Calculated properties

crystal, symmetry, functional, formation energy [eV/atom]
Al3Mg4ScB16, P6/mmm, DFT (r2SCAN), -0.3